## Sr3NI3 (C2/m, no. 12)
r2SCAN+rVV10 results
shortest Sr–N bond length: 2.28 Å
shortest Sr–I bond length: 3.32 Å

## Ga2Zn5 (I4/mmm, no. 139)
DFT (r2SCAN) results
Zn–Zn nearest-neighbor distance: 2.70 Å
Ga–Ga nearest-neighbor distance: 2.78 Å

## CrGaNa2O4 (P2/m, no. 10)
r2SCAN+U results
shortest Ga–O bond length: 2.01 Å
shortest Cr–O bond length: 2.02 Å
shortest Na–O bond length: 2.35 Å

## Ba2PdGa3Al4 (P-4m2)
DFT (r2SCAN) results
shortest Ga–Al bond length: 2.58 Å
shortest Pd–Al bond length: 2.58 Å
shortest Ba–Ga bond length: 3.44 Å

## Ag5Te3 (I4/mcm, no. 140)
r2SCAN+rVV10 results
shortest Ag–Te bond length: 2.71 Å

## GaMgAg2Se4 (I-4, no. 82)
r2SCAN+rVV10 results
shortest Ga–Se bond length: 2.40 Å
shortest Mg–Se bond length: 2.56 Å
shortest Ag–Se bond length: 2.59 Å

## Cu5SnO10B2 (P21/c, no. 14)
r2SCAN+U results
shortest B–O bond length: 1.36 Å
shortest Cu–O bond length: 1.88 Å
shortest Sn–O bond length: 2.02 Å

## Pt9RhMn2 (P4/mmm, no. 123)
DFT (r2SCAN) results
shortest Mn–Pt bond length: 2.75 Å
Pt–Pt nearest-neighbor distance: 2.76 Å
shortest Rh–Pt bond length: 2.77 Å

## PaPb2Cs2S6 (C2/m, no. 12)
r2SCAN+rVV10 results
shortest Pa–S bond length: 2.65 Å
shortest Pb–S bond length: 2.88 Å
shortest Cs–S bond length: 3.47 Å

## LuBa4SbO8 (Cmmm, no. 65)
DFT (r2SCAN) results
shortest Sb–O bond length: 1.98 Å
shortest Lu–O bond length: 2.19 Å
shortest Ba–O bond length: 2.55 Å

## K2CuP3S9 (P21/c)
r2SCAN+rVV10 results
shortest P–S bond length: 1.96 Å
shortest Cu–S bond length: 2.26 Å
shortest K–S bond length: 3.21 Å

## NpTl5O6 (C2/m, no. 12)
DFT (r2SCAN) results
shortest Np–O bond length: 1.98 Å
shortest Tl–O bond length: 2.53 Å

## NpCoCs2O6 (I4/mmm, no. 139)
r2SCAN+U results
shortest Co–O bond length: 1.84 Å
shortest Np–O bond length: 1.85 Å
shortest Cs–O bond length: 2.95 Å

## Au2K6I3Cl (C2/m, no. 12)
r2SCAN+rVV10 results
shortest K–Cl bond length: 3.20 Å
shortest K–Au bond length: 3.32 Å
shortest K–I bond length: 3.43 Å

## PuSrK2O4 (P2/m, no. 10)
r2SCAN+U results
shortest Pu–O bond length: 2.18 Å
shortest Sr–O bond length: 2.50 Å
shortest K–O bond length: 2.73 Å

## CoYbB5O10 (P21/c, no. 14)
r2SCAN+U results
shortest B–O bond length: 1.34 Å
shortest Co–O bond length: 2.04 Å
shortest Yb–O bond length: 2.22 Å

## C10H15NO3 (P21, no. 4)
r2SCAN+rVV10 results
shortest H–O bond length: 0.97 Å
shortest C–H bond length: 1.09 Å
shortest C–O bond length: 1.23 Å
shortest C–N bond length: 1.35 Å

## Ag8Sc (I4/mmm, no. 139)
DFT (r2SCAN) results
Ag–Ag nearest-neighbor distance: 2.90 Å
shortest Sc–Ag bond length: 2.92 Å

## Pd6FeSb (P4/mmm, no. 123)
DFT (r2SCAN) results
shortest Fe–Pd bond length: 2.72 Å
Pd–Pd nearest-neighbor distance: 2.72 Å
shortest Pd–Sb bond length: 2.80 Å

## Al2AuMn (P4/mmm, no. 123)
DFT (r2SCAN) results
shortest Au–Al bond length: 2.73 Å
shortest Mn–Al bond length: 2.73 Å

## Pt8Cr2Mo (C2/m, no. 12)
DFT (r2SCAN) results
shortest Cr–Pt bond length: 2.67 Å
Pt–Pt nearest-neighbor distance: 2.70 Å
shortest Mo–Pt bond length: 2.73 Å

## Ca3Ta3WN8 (R-3m)
DFT (r2SCAN) results
shortest W–N bond length: 2.10 Å
shortest Ta–N bond length: 2.13 Å
shortest Ca–N bond length: 2.40 Å

## AlNiMn2 (I-4m2, no. 119)
DFT (r2SCAN) results
shortest Mn–Al bond length: 2.57 Å
Mn–Mn nearest-neighbor distance: 2.57 Å
shortest Mn–Ni bond length: 2.57 Å

## La3Co2Ni7 (R-3m)
DFT (r2SCAN) results
shortest Co–Ni bond length: 2.45 Å
Ni–Ni nearest-neighbor distance: 2.50 Å
shortest La–Co bond length: 2.90 Å
shortest La–Ni bond length: 2.90 Å

## MnMgSiO5 (P-1, no. 2)
r2SCAN+U results
shortest Si–O bond length: 1.63 Å
shortest Mn–O bond length: 1.83 Å
shortest Mg–O bond length: 1.98 Å

## CuCaSrAs2 (Cmc21, no. 36)
DFT (r2SCAN) results
shortest Cu–As bond length: 2.45 Å
shortest Ca–As bond length: 2.89 Å
shortest Sr–As bond length: 3.10 Å

## RuMn4Ta (F-43m, no. 216)
DFT (r2SCAN) results
Mn–Mn nearest-neighbor distance: 2.41 Å
shortest Mn–Ru bond length: 2.84 Å
shortest Ta–Mn bond length: 2.84 Å

## RaTiB2O6 (R-3m, no. 166)
DFT (r2SCAN) results
shortest B–O bond length: 1.37 Å
shortest Ti–O bond length: 1.95 Å
shortest Ra–O bond length: 3.01 Å

## NbInSrO5 (C2/c, no. 15)
DFT (r2SCAN) results
shortest Nb–O bond length: 1.97 Å
shortest In–O bond length: 2.03 Å
shortest Sr–O bond length: 2.61 Å

## RhYO3 (Pnma, no. 62)
DFT (r2SCAN) results
shortest Rh–O bond length: 2.04 Å
shortest Y–O bond length: 2.22 Å

## PaHgK2I6 (R3, no. 146)
r2SCAN+rVV10 results
shortest Pa–I bond length: 3.03 Å
shortest K–I bond length: 3.44 Å
shortest K–Hg bond length: 3.73 Å

## AlV4MgC2 (P-6m2, no. 187)
DFT (r2SCAN) results
shortest V–C bond length: 1.99 Å
shortest V–Al bond length: 2.74 Å
Mg–Mg nearest-neighbor distance: 2.92 Å